Si vacancy with added 4 H near the interface of SiO2 on the polar faces of 4H-SiC, 0.7 Å into the 4H-SiC from its (0001) silicon-face interface with SiO2 (interface 1) | DFT (r2SCAN) (remark: one site in one model; the defect moves or rebonds away from this site; includes a wider rearrangement of the stack; not checked against measurements) | passivation energy (negative if exothermic) relative to molecular H2, for EF at the 4H-SiC mid-gap: -5.86 eV
a Si dangling bond (backed by three O) with added H near the interface of SiO2 on Si(001) under 1.5% biaxial compression, 3.3 Å into the amorphous SiO2 from interface 2 | DFT (r2SCAN) (remark: one site in one model; a lower structure may be missing; the same calculation in HSE06 missed its lab check) | E(products) − E(reactants) for passivation by atom exchange with molecular H2, with εF at silicon midgap: -1.87 eV
missing silicon atom with 4 added H near the interface of amorphous SiO2 on amorphous InGaZnO4, at a depth of 1.8 Å in amorphous SiO2 from interface 1 | hybrid DFT (HSE06) (remark: one site in one model; includes a wider rearrangement of the stack; not checked against measurements) | reaction energy of passivation with H2 as the atomic reservoir, EF at midgap of amorphous InGaZnO4 (negative if exothermic): -8.21 eV